{"formula": "reaction Ru(EtCp)2* + O* → Ru(EtCp)* + cyclo[C(CH2CH3)(O)CHCHCHCH]* on Ru(0001)", "xc": "RPBE//rev-vdW-DF2", "remark": "the path may rise further; only an estimate, as no saddle converged", "ΔE‡ from the separately adsorbed reactants [eV]": 1.22}